Computed values

Sn replacing Si at the (211) twin in C11b-structured WSi2, A = 0.85 nm² per solute / r2SCAN (remark: not checked against measurements) / segregation energy from a substitutional site in bulk WSi2 (negative if bound) (most stable site) -1.15 eV